Computed values

HSE gives FeCo6Ge (P-6m2) a calculated bandgap of 0.0 eV.
PBEsol+D3 predicts that In4TeSeS2 (No. 1) has a calculated bandgap of 0.6 eV.
r²SCAN predicts that CdSn4Se5 (I4/m) (-1.5% biaxial strain in the (001) plane) (remark: doubtful: the cells may differ in a second way, such as a distortion that only some of them made, so their differences needn't come from the stated change) has a calculated bandgap of 0.2 eV.
HISS gives Mn3NbFe2 (No. 123) a calculated bandgap of 0.0 eV.
HSE predicts that Pt2SnGeSe2 (No. 4) (-1.5% biaxial strain parallel to (001)) has a calculated bandgap of 0.7 eV.
MS-PBEl gives ZnHg3P8 (No. 12) (+1.5% biaxial strain parallel to (100)) a calculated bandgap of 0.0 eV.
SCC-DFTB+LJ (tight binding) gives C32H34N2O2S2 (No. 2) a calculated bandgap of 1.1 eV.
PBEsol0 gives NiZrO3 (R-3) a calculated bandgap of 5.3 eV.
SOGGA gives Sc4AsTe2Se (No. 139) a calculated bandgap of 0.0 eV.
revTPSS predicts that Fe3Co2Pt (No. 164) has a calculated bandgap of 0.0 eV.
HSE gives Ba3Zn2Sn4 (No. 12) a calculated bandgap of 0.0 eV.
PBEsol+DMFT gives Ti2MnFePt2Al2 (No. 115) a calculated bandgap of 0.0 eV.
SOGGA predicts that Mn3Ir4 (No. 139) has a calculated bandgap of 0.0 eV.
HSE12s predicts that SnGe3P4 (No. 6) has a calculated bandgap of 0.2 eV.
SCAN predicts that CdHg3MgSe5 (No. 160) (at 1.5 GPa) has a calculated bandgap of 0.0 eV.
r²SCAN gives Li5PS4Cl2 (No. 38) (uniaxial strain ∥ [010]: -4.5%) a calculated bandgap of 2.8 eV.